Simulation summary

DFT (PBEsol) predicts that a neutral scandium antisite on the zinc site (site 1 of 3) in ScAu4Zn3 (P4/mmm) (32-atom supercell) has an electronic DOS in a window of about ±0.4 eV centered on the Fermi energy of 0.430 states/eV per atom. DFT (r2SCAN) gives Ti3Mo3Ge2Si (P31m) a cell length a of 6.993 Å and a c of 3.273 Å. DFT (LDA) gives the (1 0 0) surface of AuCu5 (Cmmm) (11.0-Å-thick slab) a work function Φ of 4.94 eV. DFT (PBEsol) gives In2Se (P21/m) an electronic DOS in a window of about ±0.4 eV centered on the Fermi energy of 0.304 states/eV per atom, a G_Hill of 18.92 GPa, a modulus of elasticity (Hill average) of 48.82 GPa, a Poisson's ratio ν_H in the Hill approximation of 0.290, a speed of sound (longitudinal, polycrystalline) of 3.116 km s⁻¹ and a polycrystalline transverse sound velocity of 1.694 km s⁻¹. DFT (r2SCAN) predicts that Ba substituting for Nb in AlB2-type NbB2 (P6/mmm) (1 in 8) has a cell length a of 3.122 Å, a c of 3.541 Å, a mean dopant-site bond length (CN = 12) of 2.640 Å and a volumetric strain based on volume per atom of 7.923 %. hybrid DFT (HSE06) gives the (0 0 1) surface of LiBeN (P21/c) (7.1-Å-thick slab) an ionization energy of 5.57 eV. DFT (r2SCAN) predicts that the (0001) surface of IrPt3Sb8 (R-3) (7.5-Å-thick slab) has an electronic DOS in a window of about ±0.2 eV centered on the Fermi energy of 0.542 states/eV per atom. hybrid DFT (HSE06) gives Ge substituting for Al in TaPt6Al (P4/mmm) (1 in 4) an electronic DOS in a window of about ±0.4 eV centered on the Fermi energy of 0.207 states/eV per atom. SevenNet-0 (machine-learned potential) gives Co3Ru3Ni2Cu6 (Amm2) (remark: doubtful: it relaxed to a cell whose proportions differ from the given one's by over 8%) a cell volume per atom of 12.1 A^3/atom. r²SCAN+SOC predicts that the (0 1 0) surface of Ta5Rh (Cmmm) (13.6-Å-thick slab) has an electronic DOS in a window of about ±0.2 eV centered on the Fermi energy of 0.906 states/eV per atom. SG4 gives the (1 1 0) surface of NbVMo3 (Cmcm) (8.5-Å-thick slab) a work function Φ of 4.16 eV. rVV10 predicts that Ca substituting for Ga in hexagonal GaTe (P63/mmc) (1 in 16) has an electronic DOS in a window of about ±0.4 eV centered on the Fermi energy of 0.125 states/eV per atom. DFT (PBEsol) gives Hf12IrPt3 (Fm-3) an electronic DOS in a window of about ±0.4 eV centered on the Fermi energy of 1.044 states/eV per atom and a ΔH_mix relative to Hf3Pt (Pm-3n) and Hf3Ir (Pm-3n) of -0.362 meV per atom. PET-OMAD-S (machine-learned potential) predicts that an yttrium dopant on a lanthanum site in LaIrAl6 (P4/mmm) (on 1 of 4 sublattice sites) has a substitution energy E_sub of 0.00 eV. DFT (r2SCAN) predicts that a neutral Ge-on-C antisite in Ge5Si2C (Pm) (32-atom cell) has an average displacement of first-nearest-neighbor atoms away from the defect site of 0.324 Å and a maximum host-atom displacement of 0.399 Å. DFT (r2SCAN) gives VNbO4 (Pbcn) a cell length a of 4.573 Å, a lattice parameter b of 11.63 Å, a c of 4.833 Å, a calculated density of 5.369 g cm⁻³, an avg. NN distance r_NN of 1.960 Å and a shortest interatomic distance of 1.928 Å. DFT (PBEsol) predicts that Co substituting for Ir in CrIr3 (Pm-3m) (1 in 24) has a substitution energy E_sub of 0.39 eV. PET-OMat-S (machine-learned potential) gives La3Ni2N3SbP (Cmcm) a ΔE_f of -1.03 eV/atom. v2-sregTM predicts that the (110) surface of TiNiSb (F-43m) (8.3 Å film) has an electronic DOS in a window of about ±0.2 eV centered on the Fermi energy of 0.605 states/eV per atom. DFT (r2SCAN) predicts that a chromium dopant on a titanium site in corundum-type Ti2O3 (R-3c) (12.5% Cr doping) (remark: doubtful: the cells may be in different spin or electronic states, so their differences needn't come from the stated change) has an electronic DOS in a window of about ±0.4 eV centered on the Fermi energy of 0.434 states/eV per atom. DFT (PBEsol) gives MgGa2Se2Te2 (C2) a calculated band gap E_g of 1.45 eV. DFT (PBEsol) predicts that S substituting for O in Sr3CaIrO6 (R-3c) (1 in 24) has a total magnetization of the cell of 3.946 Bohr magnetons and a maximum site-projected spin moment of 0.517 Bohr magnetons. PET-OMat-S (machine-learned potential) predicts that Zr4Ta2NiGe2 (Amm2) has a polycrystalline transverse sound velocity of 2.713 km s⁻¹ and a Debye characteristic temperature from elastic data of 340.2 K. DFT (PBEsol) predicts that CuHg2AlTe3Se (Pc) has a ΔH_mix relative to CuHg2AlTe4 (Pmn21) and CuHg2AlSe4 (Pmn21) of 11.45 meV per atom. DFT (LDA) gives a (001) surface slab of MgZrSn (thickness t ≈ 8 Å (ordered-cell indices)) a work function Φ of 4.44 eV. DFT (r2SCAN) gives Cd substituting for Ga (site 4 of 6) in a sheet of Ga3SeS2 (1 in 18) a substitution energy E_sub of 1.34 eV. rMS-RPBEl gives Rh3Cu5 (Cmmm) (remark: doubtful: it includes the strain energy of another functional's geometry) a ΔE_f of 0.11 eV/atom. MACE-MPA-0 (machine-learned potential) gives pyrite-type CdSe2 (Pa-3) a ΔE_f of -0.36 eV/atom. DFT (LDA) predicts that the (1 1 0) surface of CaYRh2 (P4/mmm) (7.1-Å-thick slab) has a work function Φ of 3.29 eV. DFT (r2SCAN) predicts that Se substituting for S (next to 3 Mg and 3 Pb) in MgPb2S3 (P-3m1) (1 in 12) has a cell length a of 4.035 Å, a c of 10.14 Å, a mean dopant-site bond length (CN = 6) of 2.905 Å and a volumetric strain based on volume per atom of 1.029 %. r²SCAN+rVV10 gives a neutral vacancy on the rubidium sublattice in Rb2MnHgCl6 (R-3) (30-atom cell, μ_i = μ_i(pure element)) (remark: not the ground state) an E_form of 4.73 eV. hybrid DFT (HSE06) predicts that the (0 1 0) surface of Mg2HgS3 (Fdd2) (18.2-Å-thick slab) has a calculated smallest direct gap of 2.948 eV.